Crystal	Space group	System	Functional	Mean distance to the nearest neighbour [Å]	Distance between the film's outermost nuclei [Å]	Shortest distance between two atoms [Å]
DyCuSi	P63/mmc	(11-20) surface, 4.1 Å film	GGA-PBEsol	2.486	1.999	2.315